[rev-vdW-DF2] MoO2Cl2 adsorbate on a tetragonal MoSi2(112) slab with Si termination and a pre-existing Cl adlayer of 4.8 atoms nm⁻², A = 1.24 nm² (remark: the surface itself rearranges; the layer rearranges into a higher form than its reference, and a lower one may exist): max. Mo-O bond length (adsorbate) = 2.35 angstrom